Calculated properties

r2SCAN+rVV10 predicts that a surface Ni atom (bonded to 6 Al and 4 Ni, and to C of the adsorbate; level with the adsorbate-free surface's top heavy atom; one of 2 alike) beside intact adsorbed Mo(CO)6 on bare NiAl(110) (coverage 1.08 per nm²) (remark: at best metastable, as a reacted form is lower) has a shortest Ni–Al bond length of 2.47 Å, a max. Ni-Al bond distance of 2.57 Å, a shortest Ni-Ni bond distance of 2.84 Å, a maximum bond distance r$_{max}$(Ni–Ni) of 3.05 Å and an interatomic distance of the Ni-C bond (substrate to adsorbate) of 1.81 Å.